{"compound": "Cu5Al6", "space_group": "Immm", "method": "PET-OMat-S (machine-learned potential)", "lowest optical phonon at the zone centre (negative if imaginary) [cm⁻¹]": 59.67}
{"compound": "orthorhombic ordered HfSi0.5Ge0.5", "space_group": "No. 47", "method": "PET-OMAD-S (machine-learned potential)", "lowest optical phonon at the zone centre (negative if imaginary) [cm⁻¹]": 81.94}
{"compound": "tetragonal TiTaSi", "space_group": "No. 139", "method": "PET-OMAD-S (machine-learned potential)", "lowest optical phonon at the zone centre (negative if imaginary) [cm⁻¹]": 144.3}
{"compound": "tetragonal HfZr2Pt4Bi4", "space_group": "No. 121", "method": "PET-OMAD-S (machine-learned potential)", "lowest optical phonon at the zone centre (negative if imaginary) [cm⁻¹]": 65.51}